Calculated properties

SiF3-Ge(SiH3)3 + HO2⁻ reaction in aqueous solution (Si–Ge bond oxidation, SiGe cluster model), reactants plus 3 explicit H2O, etchant conc. 1 M, multistep oxidative route
functional: ωB97M-V/SMD//B3LYP-D4
remark: this method missed its lab check; no saddle was found, so a constrained structure stands in for it
ΔG of TS1 for Si-O bond formation at 25 °C with respect to the separate reactants: 18.1 kJ mol⁻¹